MnP-type PdGe; DFT (PBEsol); density of states N(E) averaged over approximately EF ± 0.4 eV: 0.278 states/eV per atom